First-principles data

formula & space group & method & remark & enthalpy of mixing ΔH_mix from the P-3m1 end members ZrMo2O8 and ZrW2O8 [meV per atom] \\
\hline
ZrMoWO8 & No. 156 & HSE06+D3 & doubtful: the cell and its end members may not have kept one structure & -1.528 \\